Calculated properties

We ran DFT (PBEsol) on ScSbSe3 in Cc and found that its computed band gap is 0.39 eV.